Calculated properties

the cubic LaPb$_{3}$(100)/orthorhombic antimony trisulfide (100) contact was studied in r²SCAN+rVV10 with HSE06 band edges (remark: this method failed a lab check: a barrier's change between two metals on one substrate), where its Schottky barrier height for electrons equals 0.42 eV and its Schottky barrier height for holes equals 1.36 eV.